DFT results

[HSE] Au2ZnSiTe4 in I-42m: volume = 29.4 Å³ per atom